{"formula": "clean cobalt (0001) surface", "case": "ordered monolayer of the phosphonic acid C18H39O3P (R-PO(OH)2 → RPO3* + H2, R = octadecyl)", "xc": "optB88-vdW on rev-vdW-DF2 geometries", "remark": "this kind of calculation missed its lab check", "grafting density giving the lowest per-molecule energy (of 3.17, 3.81 and 4.76) [molecules/nm²]": 4.76}
{"formula": "As migration along the fcc Ir Σ11 (113)[1-10] symmetric tilt GB", "xc": "PBEsol", "remark": "the same calculation in r2SCAN missed its lab check", "ΔE_seg (reference: most stable solute site in bulk Ir, negative = segregation favored) [eV]": -0.83}
{"formula": "cubic nickel monoaluminide", "sg": "Pm-3m, no. 221", "case": "Ti_Al–O_Ni pair with O off-center, CsCl structure, 108-atom host supercell, relaxed distance 3.24 Å, ideal site distance 2.48 Å, no common host neighbors, O with 4 Al and 1 Ni neighbors", "xc": "r2SCAN", "remark": "not checked against measurements; may include binding to the vacancy beside O", "E_bind (> 0 attractive, < 0 repulsive) [eV]": -0.167}
{"formula": "BN", "sg": "P63mc", "case": "wurtzite structure, in tension along [2-1-10], other stresses relaxed", "xc": "r2SCAN", "true stress at 1% elongation [GPa]": 9.21, "true stress at 2.5% elongation [GPa]": 21.9, "true stress at 5% elongation [GPa]": 40.3, "true stress at 7.5% elongation [GPa]": 55.5, "true stress at 10% elongation [GPa]": 67.7, "true stress at 12.5% elongation [GPa]": 77.3}
{"formula": "the reaction cyclo[CH(O)CHCH2CH2CHCH]* → cyclo[CH(O)CHCHCH2CHCH]* + H* on Rh(100)", "xc": "rev-vdW-DF2", "C-H separation at the saddle point for the dissociating bond [Å]": 1.19, "magnitude of the imaginary vibrational wavenumber at the saddle point, slab kept rigid [1/cm]": 88, "Bader charge on the adsorbate in the transition state (net) [e]": -0.52, "change in forward activation energy on including zero-point energy [eV]": -0.06}
{"formula": "cubic InAl₃As₄", "sg": "P-43m, no. 215", "case": "interstitial Ta atom (Taᵢ), ordered alloy", "xc": "DD-RSH-CAM", "remark": "a lower state may be missing; spin-orbit coupling matters here, and is left out; less sure for a partly filled d or f shell; this method missed its lab check", "E(2+/+) - E_VBM [eV]": 1.19, "E_CBM - E(2+/+) [eV]": 1.06, "E(+/0) - E_VBM [eV]": 1.62, "E_CBM - E(+/0) [eV]": 0.63, "E(0/-) - E_VBM [eV]": 2.09, "E_CBM - E(0/-) [eV]": 0.17}
{"formula": "gallium zinc oxide (amorphous, 1 Ga per 1 Zn)", "case": "Ga atom (neighbours O at 1.83, 1.85, 1.86 and 1.98 Å; nearest metal Zn at 3.01 Å; 3.7 Å from the defect) at interstitial H (charge +1; as a hydroxyl; nearest metals Ga at 2.4 Å, Zn at 2.4 Å, Ga at 3.0 Å, Zn at 3.1 Å and Zn at 3.5 Å)", "xc": "HSE06 ΔSCF on r²SCAN geometries", "remark": "not checked against measurements; a learned potential made the glass; without the cell's charged background, about 0.2 eV higher per unit of positive charge", "Ga 2p core-level binding energy shift relative to the Ga average in the defect-free film [eV]": 0.29}
{"formula": "amorphous SiO2 with 4.1 F per nm²", "case": "etch step (*O)2SiF2 + HF(g) + H2O(g) → (*O)SiF3 + *OH + H2O(g) (HF breaking the Si-O back bond, with H2O as the proton's relay; once the site has reacted with 1 HF), at the Si that starts bonded to F at 1.56, F at 1.57, O at 1.60 and O at 1.60 Å, whose 1.60 Å bond breaks, 1.45 nm² cell", "xc": "RPBE//r²SCAN+rVV10", "remark": "r2SCAN+rVV10 missed its lab check on barriers; a barrierless path may exist; a higher saddle may lie on the way; one patch of a glass that a learned potential made; one site of one small amorphous model; the saddle covers only a later part of the step; the saddle covers only part of the step; the surface is metastable, as it has a lower form", "reverse barrier from the adsorbed products [eV]": 0.79}